Calculated properties

Mg2Sn2SbPAs2 (space group P1), superlattice with a 1 + 1 repeat | DFT-r2SCAN | formation energy per atom: -0.35 eV atom⁻¹
ordered Ba0.5Sr0.5O4 (space group P2/m), superlattice with a 1 + 1 repeat | DFT (LDA) | DOS within ~0.4 eV of E_F: 1.093 states/eV per atom
Hf4GaGe (space group P4/nbm), superlattice with a 1 + 1 repeat | DFT-PBEsol | DOS within ~0.4 eV of E_F: 0.742 states/eV per atom
W | WC | compression modulus: 334 GPa; vs experiment: bulk modulus = 310 GPa (soft)
CdTiAlGa (space group Pmm2), superlattice with a 2 + 2 repeat | DFT-r2SCAN | density ρ: 6.388 g cm⁻³ | mean nearest-neighbor separation: 2.839 Å | lattice parameter a: 3.961 Å | lattice constant b: 4.105 Å | c-axis length: 8.217 Å | average distance from Ga to its 12 nearest neighbors: 2.873 Å
ZrNb2Cd (space group P42/mmc) | DFT-r2SCAN | density ρ: 8.275 g cm⁻³ | mean nearest-neighbor separation: 2.756 Å | lattice parameter a: 5.343 Å | c-axis length: 5.475 Å | average distance from Zr to its 14 nearest neighbors: 3.123 Å
LaPrS2Cl2 (space group P4mm), superlattice with a 1 + 1 repeat | DFT-r2SCAN (remark: doubtful: the cell isn't fully relaxed) | DOS within ~0.4 eV of E_F: 0.574 states/eV per atom | degree of spin polarisation around E_F: 90.25 % | maximum spin magnetic moment on a single atom: 1.886 μ_B
Mn2N (space group Pnnm) | MGGAC | DOS within ~0.4 eV of E_F: 0.481 states/eV per atom | degree of spin polarisation around E_F: -9.85 % | maximum spin magnetic moment on a single atom: 2.594 μ_B; vs experiment: Mn2N (ξ-Fe2N type, Pbcn): ordered moment = 1.4 μB (for Mn, 230 K, neutron diffraction)
PbZnSe2, ultrathin sheet, 2L, θ = 180°, Se-over-hollow registry | DFT (LDA) (remark: doubtful) | E_vac − E_F: 2.91 eV
TiNbAl2 (space group P4/mmm), superlattice with a 1 + 1 repeat | DFT-r2SCAN | calculated bandgap energy: 0.00 eV
ZrPtSi2 (space group Cmcm) | r²SCAN+SOC | V/N: 16.4 Å^3/atom
CaPd2SnSi (space group I4mm) | AM05 (remark: doubtful: it includes the strain energy of another functional's geometry) | formation energy per atom: -0.72 eV atom⁻¹
NpAlGa (space group P6/mmm), superlattice with a 2 + 2 repeat | PBEsol+SOC | net magnetic moment μ: 0.99 Bohr magnetons per atom
Nb2Pd3Pt3 (space group Pmmn), superlattice with a 2 + 2 repeat | DFT-PBEsol | formation energy per atom: -0.59 eV atom⁻¹
Ba3STeSe (space group P2/m), 1 + 1 superlattice | PET-OMAD-S (machine-learned potential) | V/N: 36.3 Å^3/atom
Ti6AlSn (space group P-6m2), 1 + 1 superlattice | DFT-PBEsol | formation energy per atom: -0.31 eV atom⁻¹